Calculated properties

## InZrSeS [R3m, rhombohedral]
SCAN+rVV10 results
remark: doubtful: it includes the strain energy of another functional's geometry
ΔEf: -1.2 eV/atom

## C14 Cr2Ti
r2SCAN+rVV10 results
ΔEf: 0.1 eV/atom